First-principles data

We ran optB88-vdW//rev-vdW-DF2 on the dissociation step *RhCl(CO)2 → *RhCl(CO) + *CO on Zn/Rh(111) with 15.9 Zn atoms per nm² already on the surface (1.01 nm² cell) (remark: the same calculation in rev-vdW-DF2 missed its lab check on clean surfaces' barriers) and found that its saddle-point energy with respect to the gaseous reactant is -1.34 eV and its transition-state energy relative to that on the clean surface, both referenced to the gas phase is 1.92 eV.
We ran r2SCAN ΔSCF on HSE06 geometries on a Si atom (bonded to 4 N at 1.72 Å; 2.3 Å from the defect's centre; 1.0 Å into the amorphous Si3N4 from the interface) at interstitial H (charge 0; spin moment 1 μB; 0.3 Å into the Si from the interface) in a stack of Si3N4 layer on the (001) surface of silicon (remark: atoms' shifts narrowly missed their lab check; one small model of the interface; the mean of any spin-split line; the H stays a proton, with its electrons on the stack's own atoms; the frozen core made Si's shifts 12% too large in test molecules) and found that its Si 2p BE shift vs. the same atom without the defect is 0.01 eV.
We ran PBEsol on HSE06 geometries on interstitial H (charge -1; 3.1 Å into the amorphous SiO2 from the interface at the Si face (0001) of 4H-SiC; nearest its centre are H at 0.0 Å, Si at 1.5 Å and O at 2.2 Å) in a stack of nitrided 4H-SiC/SiO2 stack with (0001) and (000-1) interfaces (remark: atoms' shifts narrowly missed their lab check; one small model of the interface) and found that its initial-state contribution to the defect-induced O 1s binding-energy shift of an atom 3.5 Å from the defect's center is -0.62 eV, its initial-state contribution to the defect-induced O 1s binding-energy shift of an atom 3.6 Å from the defect's center is -0.40 eV, its initial-state contribution to the defect-induced O 1s binding-energy shift of an atom 3.7 Å from the defect's center is -0.58 eV and its initial-state contribution to the defect-induced Si 2p binding-energy shift of an atom 3.9 Å from the defect's center is -0.43 eV.
When an O atom (bonded to 3 Zr at 2.02 to 2.21 Å; 2.3 Å from the defect's centre; 0.7 Å into the amorphous ZrO2 from the interface) at an O vacancy (charge 0; 1.8 Å into the amorphous ZrO2 from the interface) in a stack of a-ZrO2/a-Al2O3 stack is calculated with PBEsol ΔSCF on HSE06 geometries (remark: atoms' shifts narrowly missed their lab check; one small model of the interface), the O 1s BE shift vs. the same atom without the defect is 0.09 eV, the initial-state component of the O 1s CLS vs. the same atom in the defect-free cell is 0.22 eV and the final-state term of ΔEB(O 1s) relative to the same atom in the defect-free model is -0.13 eV.
We ran RPBE//rev-vdW-DF2 on COOH on ruthenium(10-15) with a Me-amd precoverage of 2.4 per nm² (1.69 nm² cell, Me-amd: N,N'-dimethylacetamidinate) (remark: the same calculation in rev-vdW-DF2 missed its lab check on clean surfaces) and found that its formation energy relative to H2O(g), CH4(g) and H2(g) is 1.99 eV.
When the Ga-H pair (Ga_{Hf}–H_{i}) in HfO4Zr (Pc) (polar orthorhombic phase, Hf and Zr in alternate (001) planes, charge -1, spin 1/2, about C1 symmetry, nucleus: Zr with 7 O at 2.03 to 2.28 Å, 3.28 Å from the atom with the most spin) is calculated with HSE06 (remark: this charge is never the stable one; the isotropic part lacks core polarization), the anisotropic component (A∥ − A_iso)/2 of the ⁹¹Zr hyperfine tensor is -0.47 MHz.
We ran HSE06 on a Cu-for-La substitution (Cu_{La}) in hexagonal La2O3 (P-3m1) (net spin 2 μB at charge +2 and 1 μB at charge +1) (remark: it has rearranged away from the named sites; the same atoms are lower as another defect; such values missed their lab check) and found that its ħω_eff, charge state q = +2, along the +2/+1 configuration coordinate is 20 meV, its Franck–Condon shift dFC in charge state +1, from the geometry of charge state +2 is 1.13 eV, its Huang–Rhys S of the final charge state +1 after a vertical transition at the geometry of charge state +2 is 40, its ħω_eff, charge state q = +1, along the +2/+1 configuration coordinate is 23 meV and its emission FWHM at 0 K for electron capture in charge state +2 is 0.46 eV.
When the band of the C-H stretch of CH3 bonded to N (one mode per cell) at the reacting site after the step Hf(NMe2)4 → Hf(NMe2)3* + NMe2* on bare GaN(10-10) surface (1.0 nm² cell) is calculated with r2SCAN+rVV10 (remark: the product may have lower forms), the harmonic normal-mode frequency is 3092 cm-1, the ν_anh (Morse estimate) is 2965 cm-1 and the harmonic frequency with H replaced by D is 2284 cm-1.